First-principles data

Q: What does r2SCAN+rVV10 with HSE06 band edges give for As$_{2}$Se$_{3}$(010) (P2$_{1}$/c) covered by CsF(100) (Fm$\bar{3}$m)?
A: The valence offset (film less substrate) is -1.64 eV and the conduction offset (film less substrate) is 3.74 eV.

Q: What does r2SCAN+rVV10 with HSE06 band edges give for BaHI(001) (P4/nmm) covered by GaN(110) (F$\bar{4}$3m)?
A: The valence offset (film less substrate) is -0.15 eV and the conduction offset (film less substrate) is -0.64 eV.

Task: estimate the HSE06 result for interfacial boron impurity on silicon lattice sites, NiSi(001) on Si(001) (1.12×10¹⁴ per cm²) (remark: another sort of site lies lower; the contact is strongly strained; an idealized interface; the same calculation in r2SCAN failed its lab check).
Answer: segregation energy (from the interior of Si) -1.08 eV, segregation energy (from the interior of NiSi) -1.68 eV and partition energy (inside NiSi less inside Si) 0.60 eV

Task: estimate the r2SCAN with HSE06 band edges result for Co2Si on 3C-SiC(110) (remark: this method failed its lab check).
Answer: electron barrier 0.57 eV and hole barrier 1.66 eV